LaNiAl<sub>4</sub> (No. 63) | r2SCAN | ε′(633 nm) -1.6 | Im(ε) at 633 nm 25
Sc<sub>3</sub>RhSi<sub>3</sub> (No. 12) | r2SCAN | ε′(633 nm) 4.7 | Im(ε) at 633 nm 14
Rh<sub>10</sub>GeAs<sub>4</sub> (No. 166) | r2SCAN | ε′(633 nm) 0.51 | Im(ε) at 633 nm 15
Sc<sub>2</sub>SbS (No. 166) | r2SCAN | ε′(633 nm) 4.8 | Im(ε) at 633 nm 10